First-principles data

According to r2SCAN meta-GGA, Li2PtH2 (space group Immm, No. 71) (r2SCAN-relaxed structure, a < b < c) has a Fermi velocity averaged over the Fermi surface of 11.0 ×10⁵ m/s.

At the r2SCAN meta-GGA level, La2InSi2 (space group Pbam, No. 55) (DFT-r2SCAN optimised structure, c0 < a0 < b0) shows a Fermi velocity averaged over the Fermi surface of 4.47 ×10⁵ m/s.

At the DFT (PBEsol) level, maslovite (BiPtTe) (at the r2SCAN equilibrium geometry) (remark: without dispersion, so weakly bound layers or chains may lie too far apart) shows a Fermi velocity averaged over the Fermi surface of 5.75 ×10⁵ m/s.

According to DFT (PBEsol), YCuIn (space group P-62m, No. 189) (at the r2SCAN equilibrium geometry) has a Fermi velocity averaged over the Fermi surface of 5.15 ×10⁵ m/s.

At the r²SCAN with spin–orbit coupling level, HfRuP (space group P-62m, No. 189) (at the r2SCAN equilibrium geometry) shows a Fermi velocity averaged over the Fermi surface of 2.98 ×10⁵ m/s.

According to r²SCAN with spin–orbit coupling, Ta2Be17 (space group R-3m, No. 166) (at the r2SCAN equilibrium geometry) has a Fermi velocity averaged over the Fermi surface of 6.16 ×10⁵ m/s.

At the LAK level, YZnGa (space group P6_3/mmc, No. 194) (at the r2SCAN equilibrium geometry) shows a Fermi velocity averaged over the Fermi surface of 6.19 ×10⁵ m/s.

At the HSE06 hybrid DFT level, α-MoSi2 (at the r2SCAN equilibrium geometry) shows a Fermi velocity averaged over the Fermi surface of 6.83 ×10⁵ m/s.

According to HSE06 hybrid DFT, Mg2Ni3Si Laves phase (at the r2SCAN equilibrium geometry) has a Fermi velocity averaged over the Fermi surface of 7.38 ×10⁵ m/s.

At the r2SCAN meta-GGA level, SrPtSi (space group P2_13, No. 198) (at the r2SCAN equilibrium geometry) shows a Fermi velocity averaged over the Fermi surface of 6.24 ×10⁵ m/s.

At the r2SCAN meta-GGA level, CaIrSi3 (space group I4mm, No. 107) (at the r2SCAN equilibrium geometry) shows a Fermi velocity averaged over the Fermi surface of 6.33 ×10⁵ m/s.

According to LAK, BaRh2Si2 (space group P21/c) (r2SCAN structure, axes b < c < a) has a Fermi velocity averaged over the Fermi surface of 3.79 ×10⁵ m/s.

At the r²SCAN with spin–orbit coupling level, Li7Ge2 (space group Cmmm, No. 65) (DFT-r2SCAN optimised structure, c0 < a0 < b0) shows a Fermi velocity averaged over the Fermi surface of 6.16 ×10⁵ m/s.

According to r2SCAN meta-GGA, Cu2Cd Laves phase (space group P63/mmc) (r2SCAN structure) has a Fermi velocity averaged over the Fermi surface of 9.44 ×10⁵ m/s.

According to r2SCAN meta-GGA, SrAu2Sn2 (space group P4/nmm, No. 129) (at the r2SCAN equilibrium geometry) has a Fermi velocity averaged over the Fermi surface of 8.79 ×10⁵ m/s.

According to r²SCAN with spin–orbit coupling, Hf6PtAl2 (space group P-62m, No. 189) (at the r2SCAN equilibrium geometry) has a Fermi velocity averaged over the Fermi surface of 4.27 ×10⁵ m/s.

According to HSE06 hybrid DFT, FeSi-type PtAl (at the r2SCAN equilibrium geometry) has a Fermi velocity averaged over the Fermi surface of 7.01 ×10⁵ m/s.

According to LAK, Pt3In7 (space group Im-3m, No. 229) (at the r2SCAN equilibrium geometry) has a Fermi velocity averaged over the Fermi surface of 9.33 ×10⁵ m/s.

At the r2SCAN meta-GGA level, CaNiGe2 (space group Cmcm, No. 63) (DFT-r2SCAN optimised structure, c0 < a0 < b0) shows a Fermi velocity averaged over the Fermi surface of 6.60 ×10⁵ m/s.

According to DFT (PBEsol), LaRh3Si2 (space group P6/mmm, No. 191) (at the r2SCAN equilibrium geometry) has a Fermi velocity averaged over the Fermi surface of 7.81 ×10⁵ m/s.

At the r²SCAN with spin–orbit coupling level, Hf2Ni (space group I4/mcm, No. 140) (at the r2SCAN equilibrium geometry) shows a Fermi velocity averaged over the Fermi surface of 2.04 ×10⁵ m/s.

According to r²SCAN with spin–orbit coupling, CoPtO2 delafossite (at the r2SCAN equilibrium geometry) has a Fermi velocity averaged over the Fermi surface of 9.79 ×10⁵ m/s.

At the DFT (PBEsol) level, Pt2Mo-type VNi2 (space group Immm, No. 71) (r2SCAN-relaxed structure, a < b < c) shows a Fermi velocity averaged over the Fermi surface of 3.93 ×10⁵ m/s.

At the r²SCAN with spin–orbit coupling level, triclinic RhBi2 (r2SCAN-relaxed structure, a < b < c) (remark: without dispersion, so weakly bound layers or chains may lie too far apart) shows a Fermi velocity averaged over the Fermi surface of 3.65 ×10⁵ m/s.

According to r²SCAN with spin–orbit coupling, PtTe (space group R-3m) (r2SCAN structure) (remark: without dispersion, so weakly bound layers or chains may lie too far apart) has a Fermi velocity averaged over the Fermi surface of 7.91 ×10⁵ m/s.

At the LAK level, CsCl-type HfRh (at the r2SCAN equilibrium geometry) (remark: the lattice has imaginary phonons at 295 K in one or more functionals) shows a Fermi velocity averaged over the Fermi surface of 6.40 ×10⁵ m/s.

According to r2SCAN meta-GGA, YGa2 (space group P6/mmm, No. 191) (at the r2SCAN equilibrium geometry) (remark: the lattice has imaginary phonons at 295 K in one or more functionals) has a Fermi velocity averaged over the Fermi surface of 7.30 ×10⁵ m/s.

According to LAK, Hf6CoBi2 (space group P-62m, No. 189) (at the r2SCAN equilibrium geometry) has a Fermi velocity averaged over the Fermi surface of 4.20 ×10⁵ m/s.

According to DFT (PBEsol), Ta2Se3 (space group P2_1/m, No. 11) (r2SCAN cell and atomic positions, with c > a > b) has a Fermi velocity averaged over the Fermi surface of 3.06 ×10⁵ m/s.

According to r²SCAN with spin–orbit coupling, Ba3Cd2As4 (space group C2/m) (r2SCAN structure, axes b < c < a) (remark: without dispersion, so weakly bound layers or chains may lie too far apart; its Fermi surface is small, so slight doping could change this greatly; it has a gap, or nearly one, in some functional, so may be no metal) has a Fermi velocity averaged over the Fermi surface of 2.70 ×10⁵ m/s.

At the r2SCAN meta-GGA level, OsSi (space group Pm-3m) (r2SCAN structure) shows a Fermi velocity averaged over the Fermi surface of 12.6 ×10⁵ m/s.

At the r2SCAN meta-GGA level, Ta3B2 (space group P4/mbm) (r2SCAN structure) shows a Fermi velocity averaged over the Fermi surface of 6.97 ×10⁵ m/s.